Computed values

NbVN2(11-20) surface (P3m1, no. 156), d_slab = 4.6 Å / PBEsol / surface energy γ 1.55 J/m^2
MgAl2SiO6 (P-3m1, no. 164), Mg-site In (InMg), sublattice concentration 1/4 / PBE+D3(BJ) / energy of substitution 4.55 eV
cubic double perovskite Ba2NaOsO6, neutral missing O atom (VO), cell size N_atoms = 30 / WC (remark: doubtful) / N(E) within ~0.4 eV of EF 0.403 states/eV per atom / spin polarization near the Fermi level 51.94 %
HfNi4As2 (P42/mnm, no. 136), neutral Ni on the Hf site (NiHf), cell size N_atoms = 28 / PBEsol / N(E) within ~0.4 eV of EF 0.696 states/eV per atom
NaLaOSe(11-20) surface (R3m, no. 160), d_slab = 12.0 Å / PBE+D3 (remark: doubtful: it includes the strain energy of another functional's geometry) / surface energy γ 0.74 J/m^2
Sb8Te3Se3 (C2/m) / PET-OMAD-S+D3(BJ) (machine-learned potential) / Hill shear modulus 20.62 GPa / VRH Young's modulus 54.18 GPa / highest Gamma-point phonon wavenumber of the calculated cell 177.3 cm^-1
Hf2TiC3(010) surface (Cmmm, no. 65), d_slab = 6.8 Å / PBEsol / surface energy γ 1.99 J/m^2
In3GaSe2S2 (P3m1), P substituting for S (site 2 of 2), 1 in 8 / r2SCAN+rVV10 (remark: doubtful: the moment doesn't fit the electron count, so bands are partly filled on this k-mesh) / cell spin magnetic moment 0.556 μ_B / largest on-site spin moment 0.088 μ_B